Simulation summary

SevenNet-0 (machine-learned potential) run on Rb2K3AuO2Te (Pmm2) finished: volume = 32.1 Å³ per atom